crystal; case; functional; remark; result
a-SiO2 (4.1 OH/nm²); "band of the bend of CH bonded to two C and Ru (mixed with the C-C stretch of CH bonded to two C and Ru; the 2nd highest in wavenumber of 3 such; 3 modes per cell) at the reacting site before the step O-H* + O-Ru(EtCp)* → (O)2Ru* + EtCpH (earlier: Ru(EtCp)(dmpd) binds at O-H and loses dmpd as Hdmpd; dmpd = 2,4-dimethylpentadienyl), computational cell 1.5 nm² in area"; r2SCAN+rVV10; one small patch, and a learned potential made the glass; relative contribution of the named vibration to the band 52 %
hydroxylated m-HfO2(-111) termination (per nm²: 2.3 terminal OH, 2.3 μ-OH, 2.3 H2O); "N atom (in C9H17N2Zr; bonded to 2 C and Zr; N-C 1.45 Å, N-Zr 2.10 Å) of the adsorbed product of the step O-H* + ZrCp(NMe2)3 → O-Zr(C5H5)(NMe2)2* + HNMe2, at a coverage of 0.76/nm²"; PBEsol ΔSCF on r2SCAN+rVV10 geometries; "not checked against measurements; the product may have lower forms"; ΔBE N 1s vs. isolated ZrCp(NMe2)3 molecule (N bonded to 2 C and Zr, 3-atom average) -0.83 eV